We ran transition-state theory on rev-vdW-DF2//r²SCAN+rVV10 on the reaction Mo(CO)5* + H2 → Mo(CO)4(H2)* + CO on methylated amorphous SiO2 (a model of SiOCH), with 2.8 Si-CH3 and 1.4 OH per nm², carrying the product of Mo(CO)6 → Mo(CO)5* + CO (1.45 nm² cell, gas at 10 Pa) (remark: not checked against measurements; one patch of a glass that a learned potential made; the ligand could probably leave far faster unaided; the slab may have a lower form) and found that its log10 of the net rate per site in s⁻¹, ignoring competing reactions (150 °C) is -9.3, its log10 of the net rate per site in s⁻¹, ignoring competing reactions (250 °C) is -6.2, its log10 of the net rate per site in s⁻¹, ignoring competing reactions (350 °C) is -4.2 and its log10 of the net rate per site in s⁻¹, ignoring competing reactions (450 °C) is -2.7.

We ran transition-state theory on rev-vdW-DF2//r²SCAN+rVV10 on the reaction O-H* + Hf(NMe2)4 → O-Hf(NMe2)3* + HNMe2 (Hf(NMe2)4 = tetrakis(dimethylamido)hafnium) at a full inhibitor layer of FC6H4NH2 (bound by FC6H4NH2 + OH* → C6H5NF* + H2O; 3.3 per nm²), less one molecule per cell, on amorphous HfO2 surface with an OH density of 6.7 nm⁻² (1.19 nm² cell, gas at 10 Pa) (remark: not checked against measurements; one patch of a glass that a learned potential made; with estimated vibrations) and found that its log10 of the net rate per site in s⁻¹, ignoring competing reactions (150 °C) is -3.6, its log10 of the net rate per site in s⁻¹, ignoring competing reactions (250 °C) is -4.1 and its log10 of the net rate per site in s⁻¹, ignoring competing reactions (350 °C) is -4.4.

We ran transition-state theory on optB88-vdW//r²SCAN+rVV10 on the reaction Hf(MeCp)2Me2 → C14H19Hf* + H* (by C-H scission; Hf(MeCp)2Me2 = dimethylbis(methylcyclopentadienyl)hafnium) at a full inhibitor layer of aniline (bound by aniline → C6H6N* + ½ H2; 2.7 per nm²), less one molecule per cell, on bare tungsten(110) (1.48 nm² cell, gas at 10 Pa) (remark: not checked against measurements; assumes that the H is carried off; with estimated vibrations) and found that its log10 of the net rate per site in s⁻¹, ignoring competing reactions (150 °C) is 4.1, its log10 of the net rate per site in s⁻¹, ignoring competing reactions (250 °C) is 4.0 and its log10 of the net rate per site in s⁻¹, ignoring competing reactions (350 °C) is 3.6.

When the reaction MoH(C5H5)2* + H2 → MoH2(C5H5)* + CpH on TiN(111), with a full layer of O in the places of the next N, and H on one O in three, carrying the product of O-H* + MoCp2H2 → O-MoH(C5H5)2* + H2 (0.93 nm² cell, gas at 10 Pa) is calculated with transition-state theory on r²SCAN+rVV10 (remark: not checked against measurements; from a constrained structure, not a true saddle; the precursor's own reaction is doubtful; the reference surface relaxed to a lower form; with estimated vibrations), the log10 of the net rate per site in s⁻¹, ignoring competing reactions (150 °C) is -10.4, the log10 of the net rate per site in s⁻¹, ignoring competing reactions (250 °C) is -7.9, the log10 of the net rate per site in s⁻¹, ignoring competing reactions (350 °C) is -6.2 and the log10 of the net rate per site in s⁻¹, ignoring competing reactions (450 °C) is -4.9.